Calculated properties

HgP2H4 (Cc, monoclinic) by r²SCAN shifted to the HSE06 gap => refractive index at 589 nm (nearly perpendicular to the ab plane) 2.09, refractive index at 589 nm (along b) 2.11, refractive index at 589 nm (at 6° from a) 2.36
Ge2OF2 (C2/m, monoclinic) by r²SCAN+rVV10 => gap slope with pressure -187 meV/GPa, computed gap slope with log volume 3.47 eV, computed least direct gap slope with log volume 1.89 eV, hydrostatic bulk modulus 18.6 GPa
HfZr2Ni (Cmcm) by DFT-r2SCAN => states at the Fermi level 1.09 per eV per atom
Na2H4Te2O7 (P-1, triclinic) by r²SCAN+SOC => r2SCAN gap with the coupling 4.12 eV
AcS (Fm-3m, cubic) by r²SCAN+rVV10 => states at the Fermi level per eV per atom of its element (Ac 6d) 0.78, states at the Fermi level per eV per atom of its element (Ac 5f) 0.17, states at the Fermi level per eV per atom of its element (S 3p) 0.057
kambaldaite (NaNi4(CO3)3(OH)3·3H2O) by r²SCAN+U+rVV10 => electrons per atom (filled shells, O 2p) 4.9, band centre from the valence band top (filled shells, O 2p) -3.96 eV
LaCuSbO (P4/nmm, tetragonal) by DFT-r2SCAN => mean Bader basin volume (La) 20.4 Å³, mean Bader basin volume (Cu) 15.5 Å³, mean Bader basin volume (Sb) 32.8 Å³, mean Bader basin volume (O) 13.5 Å³
Ba3Rh3Sn (Cmcm, orthorhombic) by DFT-r2SCAN => bulk modulus 50 GPa